First-principles data

B3LYP-D4/C-PCM predicts that the second transition state (TS2) in the mechanism by which H3PO4 cleaves the Si–O bond of Si(OH)F2-OSiH3 (a cluster representing SiO2) in water (6 further explicit waters, etchant at 1 mol/L, associative path; at this point: H transfer) has a Si-O distance (bond to the leaving group) of 1.866 Å and a magnitude of the imaginary frequency of 420 cm-1. r2SCAN+rVV10 gives a C atom (in C11H22HfN3; bonded to 2 C and Hf, and to Si of the surface) of reacted HfCp(NMe2)3 (split into C11H22HfN3 (on N and Si) and H (on N)) on bare β-Si3N4(0001) (coverage 0.67 per nm²) (remark: the surface is metastable, as it has a lower form; other products may be lower) a bond length C-C of 1.43 Å, a bond length C-Hf of 2.47 Å, a bond length C-Si (to the surface) of 1.88 Å and a height above the adsorbate-free surface's top heavy atom of 1.5 Å. HSE06 on r2SCAN+rVV10 geometries gives Na+In co-substituted rocksalt ZnO (cation-site fractions: 8.33% Na, 8.33% In) (no applied stress, one SQS realization with cell contents Zn40Na4In4O48) (remark: not checked against measurements) a highest filled level relative to the wurtzite phase's (aligned at the anions) of -0.14 eV and a lowest empty level relative to the wurtzite phase's (aligned at the anions) of 0.46 eV. LDA gives Pca2₁ ZrO2 with La on 9.38% and V on 9.38% of the cation sites (no applied stress, one SQS realization with cell contents Zr26La3V3O64) (remark: not checked against measurements; the polar phase is strongly distorted) a lattice constant a of 5.294 Å, a lattice constant b of 5.032 Å and a lattice constant c of 5.082 Å.